Simulation summary

| Compound | Symmetry | Theory | Theoretical absorption onset relative to the band gap [eV] | Threshold energy for direct absorption of 10 per micrometer [eV] | Linear absorption coefficient (direct transitions, 589 nm) [per μm] | Ideal solar cell efficiency η (thickness L = 0.5 μm, direct absorption) [%] |
|---|---|---|---|---|---|---|
| FeO8Pb2Pu | #65 | r2SCAN shifted to the HSE06 gap | 0.35 | 3.57 | 0.00 | 8.6 |
| Li2NbS4V | #187 | r2SCAN shifted to the HSE06 gap | 0.39 | 1.39 | 17 | 11.7 |
| Ra2BiAmO6 | C2/m | r2SCAN shifted to the HSE06 gap | 0.10 | 1.66 | 42 | 29.2 |
| HgMgTe2 | #160 | r2SCAN+rVV10 shifted to the HSE06 gap | 0.03 | 2.04 | 11 | 30.2 |